Calculated properties

[LAK on r²SCAN geometries] InGaZnO₄ (amorphous, quench rate = 3 K/ps), In atom (bonded to 5 O; 3.86 Å from the defect) at interstitial H (charge +1; as a hydroxyl; nearest metals Zn at 2.4 Å, Zn at 2.5 Å, In at 2.6 Å, In at 2.8 Å and Ga at 3.3 Å) (remark: such values missed their lab check, which had only other elements; a learned potential made the glass): ¹¹⁵In quadrupolar coupling constant C_Q = -301 MHz
[r²SCAN] amorphous InGaZnO_x (In/Ga/Zn molar ratio 2/1/1), In atom (bonded to 6 O at 2.12 to 2.48 Å), defect-free quenched configuration #3 (remark: such values missed their lab check, which had only other elements; a learned potential made the glass): ¹¹⁵In quadrupolar coupling constant C_Q = 155 MHz, EFG tensor asymmetry = 0.84